Calculated properties

crystal & space group & system & expt. & functional & remark & result \\
\hline
CCsNO(100) slab & Pnma, No. 62 & 11.7 Å film & - & PBE & - & computed direct gap E_g,dir 4.394 eV \\
AgLi₂Sn₂ & - & slab cut parallel to the (001) plane, about 10 Å thick (on the ordered crystal's own axes), with Zn for the outermost Li & - & PBEsol & - & nearest-neighbor distance averaged over all atoms 2.721 Å; geometric thickness (center to center of the outermost atoms) 8.373 Å; first-neighbor distance from a substitutional site to the film's host atoms 2.648 Å \\
AlGa₅N₄P₂ & P3m1, No. 156 & - & - & PBE & - & enthalpy of formation -0.33 eV/atom \\
Bi₂S₃Sb₂Te₃ & - & neutral tellurium-site vacancy (site 2 of 3) in a sheet, 20-atom cell & - & PBE & doubtful & total spin magnetic moment of the cell 0.221 μ_B; largest single-site spin moment (m_max) 0.036 μ_B \\
FeB-type titanium monosilicide(001) slab & Pnma, No. 62 & 9.9 Å film & - & rev-vdW-DF2 & - & electron work function 4.25 eV \\
InN₃Sc₂ & I4/mmm, No. 139 & - & - & PBE+rVV10L & - & cell volume per atom 12.0 Å3/atom \\
GaInN₈Sc₆ & Immm, No. 71 & - & - & LDA & - & enthalpy of formation -1.71 eV/atom \\
Mg₂O₃Zn(001) slab & Immm, No. 71 & 4.5 Å film & - & PBE & - & nearest-neighbor distance averaged over all atoms 2.098 Å; extent of the slab's atomic coordinates along the surface normal 3.019 Å; min. internuclear distance 2.056 Å \\
Al₂CuPt(001) slab & P2₁, No. 4 & 14.5 Å film & - & PBEsol & - & density of states within about 0.2 eV of the Fermi energy 0.295 states/eV per atom \\
AsNbSi(100) slab & P4/nmm, No. 129 & 6.9 Å film & bulk AsNbSi (PbFCl type, P4/nmm): band gap = 0 eV (a metal, no gap) & PBEsol & - & computed band-gap energy 0.00 eV \\
Hf₂MgO₅ & Cmcm, No. 63 & - & - & LAK & doubtful: it includes the strain energy of another functional's geometry & enthalpy of formation -3.70 eV/atom \\
CuSi₂Zr(100) slab & P4/nmm, No. 129 & 5.5 Å film & - & PBEsol & - & nearest-neighbor distance averaged over all atoms 2.471 Å; extent of the slab's atomic coordinates along the surface normal 3.729 Å; min. internuclear distance 2.303 Å \\
BiLi₂NbO₆ & R3, No. 146 & neutral bismuth-site vacancy, 40-atom cell & - & TPSS & doubtful: the moment doesn't fit the electron count, so bands are partly filled on this k-mesh & computed largest eigenvalue gap in the neighborhood of the Fermi level 1.231 eV; computed HOMO-LUMO energy gap ΔE_HL 0.000 eV \\
rubidium sulphide & - & slab cut parallel to the (111) plane, about 9 Å thick, with K for the outermost Rb & - & PBE & - & computed band-gap energy 1.88 eV \\
PtPd5Si3 & Amm2 & - & - & PBEsol & - & density of states within about 0.2 eV of the Fermi energy 0.201 states/eV per atom; G_Hill 61.20 GPa; Young's modulus E in the Hill approximation 167.3 GPa; ν (Hill average) 0.367; polycrystalline longitudinal sound velocity 5.212 km s⁻¹; aggregate shear-wave velocity V_S 2.391 km s⁻¹ \\
ordered Cs₀.₅Rb₀.₅F(112̄0) slab & R3̄m, No. 166 & 4.2 Å film & - & PBE & - & nearest-neighbor distance averaged over all atoms 2.671 Å; extent of the slab's atomic coordinates along the surface normal 2.239 Å; min. internuclear distance 2.640 Å \\